Calculated properties

InGaZnO4 in a low-density amorphous state at 4.75 g/cm³, O atom (bonded to 3 In at 2.02 to 2.12 Å), defect-free, melt-quenched sample 4 by LAK on r2SCAN geometries (remark: such values missed their lab check; a learned potential made the glass) => ¹⁷O QCC (C_Q) 5.39 MHz